Calculated properties

1. monoclinic CoNi2 (C2/c, monoclinic), (110) facet, 10.6 Å slab: DFT (r2SCAN) calculated electronic band gap 0.00 eV
2. monoclinic CaGeO3 (C2/c, monoclinic): DFT (LDA) calculated electronic band gap 3.09 eV